formula, space group, functional, bulk modulus B_0 [GPa]
Cu3AgBe2, Imm2, r2SCAN, 141
Y4Mg3In14Sn3N24, Cm, r2SCAN, 138